VCo$_{2}$Si$_{3}$(11-20) surface (R3m), 7.5 Å film | DFT-LDA | computed band gap 0.00 eV
DyBiV$_{2}$O$_{8}$ (I-4m2) | DFT (PBEsol) | volume 13.7 Å³/atom
Al$_{4}$CO$_{4}$ (Cmc2$_{1}$), Ge atom occupying an O lattice site (site 2 of 3), 1 in 16 | RS-DDH (remark: doubtful) | computed widest gap near the Fermi level 1.498 eV
Sr$_{2}$SbBr (I4$_{1}$/amd) | GLLB-SC | computed smallest direct gap 2.525 eV
Ti8N3O (C2/m) | DFT (r2SCAN) | density of states within about 0.4 eV of the Fermi level 0.684 states/eV per atom
orthorhombic SiS$_{2}$, Rh atom occupying a Si lattice site, 25% Rh | rVV10 | lattice constant a 5.298 Å | lattice constant b 9.497 Å | lattice constant c 5.964 Å | mean distance from the doped site to its 4 nearest neighbours 2.270 Å | change in volume per atom 1.673 %
PdIn$_{2}$ (Fddd) | DFT (r2SCAN) | computed band gap 0.00 eV
Nb$_{3}$Se$_{4}$ (P6$_{3}$/m), Lu atom occupying a Nb lattice site, 1 in 12 | PET-OMat-S (machine-learned potential) | substitution energy -1.23 eV
CsNa$_{2}$TaSeS$_{3}$ (Cm) | hybrid DFT (HSE06) | volume 30.8 Å³/atom
Ni$_{7}$Sn (P-6m2) | PBEsol+DMFT | largest lasting moment of a d shell in the paramagnet 0.340 μB | largest instantaneous moment of a d shell 1.048 μB
ordered Ga$_{0.7}$Al$_{0.3}$ (P-1), neutral Ga-site vacancy (site 1 of 4), 30-atom cell | DFT (PBEsol) | density of states within about 0.4 eV of the Fermi level 0.399 states/eV per atom
Al$_{2}$Se$_{2}$Te (I4$_{1}$md) | hybrid DFT (HSE06) | computed widest gap near the Fermi level 3.331 eV | computed gap between filled and empty levels 3.331 eV
GeSc2Te4 (R3m) | r²SCAN+rVV10 | density of states within about 0.4 eV of the Fermi level 0.200 states/eV per atom
Zn$_{6}$S$_{5}$Se(10-10) surface (P31m), 5.7 Å film | hybrid DFT (HSE06) | surface energy 0.44 J/m2
ordered Ga$_{0.75}$Al$_{0.25}$Se (P6$_{3}$mc), neutral Se-site vacancy (site 2 of 4), 48-atom cell, from the pure elements | PET-OMAD-S+D3(BJ) (machine-learned potential) | formation energy 3.27 eV
ordered Cd$_{0.8}$Zn$_{0.2}$S$_{0.6}$Se$_{0.4}$(010) surface (Cm), 8.2 Å film | vdW-DF-cx | computed band gap 1.82 eV
B$_{4}$P$_{3}$As (P3m1), neutral B-site vacancy (site 3 of 4), 32-atom cell, from the pure elements | PET-OMat-S (machine-learned potential) | formation energy 1.89 eV
fcc Co(111) surface, 10.0 Å film | DFT (PBEsol) | density of states within about 0.2 eV of the Fermi level 1.138 states/eV per atom | spin polarisation near the Fermi level -73.50 % | largest spin moment on one atom 1.707 μB | magnetocrystalline anisotropy (positive for an easy axis) 0.028 meV/atom | magnetocrystalline anisotropy per area of the film (positive for an easy axis) 0.437 mJ/m² | orbital moment of the most magnetic element 0.073 μB
Mg14NbBi (P-6m2), neutral Mg vacancy (next to 1 Bi, 10 Mg and 1 Nb), 48-atom cell | DFT (PBEsol) | density of states within about 0.4 eV of the Fermi level 0.500 states/eV per atom
Y$_{3}$AgAl$_{3}$Ge$_{2}$ (P31m), neutral Y-site vacancy, 27-atom cell | optPBE-vdW | density of states within about 0.4 eV of the Fermi level 0.428 states/eV per atom
BaMnPtO$_{6}$ (P312) | HISS | computed band gap 1.52 eV
LaV$_{6}$Sn$_{6}$(10-11) surface (P6/mmm), 4.2 Å film | BLYP | work function 3.78 eV
PdF4 (Fdd2), (100) surface, 6.9 Å film | DFT (r2SCAN) (remark: doubtful: it includes the strain energy of another functional's geometry) | surface energy 1.07 J/m2
Al$_{4}$GaN$_{3}$As$_{2}$ (P1) | hybrid DFT (HSE06) | density 4.236 g/cm³ | mean distance to the nearest neighbour 2.021 Å | lattice constant a 4.892 Å | lattice constant b 5.907 Å | lattice constant c 6.001 Å | mean distance from Ga to its 2 nearest neighbours 2.030 Å